Calculations on Zn2GeO4 (R-3) with revPBE yield a formation energy per atom of -1.44 eV per atom.
Calculations on erlichmanite (OsS2) with revPBE+D3 yield a formation energy per atom of -0.56 eV per atom. Experiment gives it a formation enthalpy of -34.9 kcal/mol (298 K).
With DFT (PBE), we obtain for fluorite CdF2 (Fm-3m) a formation energy per atom of -2.17 eV per atom. Measurements on CdF2 (Fm-3m) find a formation enthalpy of -700.4 kJ/mol (C1 (fluorite), 298.15 K).
Calculations on CrSi (P213) with OFR2 yield a formation energy per atom of -0.22 eV per atom. In the lab, it shows a formation enthalpy of -60.4 kJ/mol (298 K).
With DFT (PBEsol), we obtain for Ce2O3 (P-3m1) a formation energy per atom of -3.31 eV per atom. In experiments on Ce2O3 (P-3m1), the formation enthalpy is -1800 kJ/mol (hexagonal, 298.15 K).
Calculations on Rh2Si (Pnma) with BLYP yield a formation energy per atom of -0.55 eV per atom.
With optB86b-vdW, we obtain for NbCo3 (P6_3mc) a formation energy per atom of -0.12 eV per atom. Experiment gives NbCo3 (phase not stated) a formation enthalpy of -14.1 kcal/mol (298 K).
Calculations on galena (PbS) (Fm-3m) with r2SCAN0 yield a formation energy per atom of -0.66 eV per atom. In experiments on PbS (Fm-3m), the formation enthalpy is -100.4 kJ/mol (298 K).